Q: What does r2SCAN give for the (110) surface of tetragonal MgCa2Ba (space group P4mm, #99) (8.7 Å thick)?
A: The work function Φ is 2.62 eV.

Task: estimate the optPBE-vdW result for a (010) film of Ga (about 12 Å thick, with In for the outermost Ga).
Answer: work function Φ 4.03 eV

Task: estimate the HSE06 result for the (100) surface of tetragonal Rh2ScSi (space group I4/mmm, #139) (6.2 Å thick).
Answer: work function Φ 4.09 eV

Task: estimate the PBEsol+D3 result for the neutral gallium vacancy (next to 1 Ga, 2 S and 1 Se) in a sheet of Ga2SeS (calculated in a cell of 32 atoms) (remark: doubtful).
Answer: work function Φ 5.43 eV

Q: What does PBEsol give for the (100) surface of tetragonal SnCuCa (space group P4/nmm, #129) (4.4 Å thick)?
A: The work function Φ is 3.53 eV.

Task: estimate the PBEsol result for the (100) surface of tetragonal Hf4CN (space group I41md, #109) (11.3 Å thick).
Answer: work function Φ 3.54 eV

Task: estimate the r²SCAN+rVV10 result for the (110) surface of Heusler SnPd2Mn (6.7 Å thick).
Answer: work function Φ 4.58 eV

Task: estimate the PBEsol result for a (10-10) film of VIrGa (about 12 Å thick (on the ordered crystal's own axes), with Al for the outermost Ga).
Answer: work function Φ 4.73 eV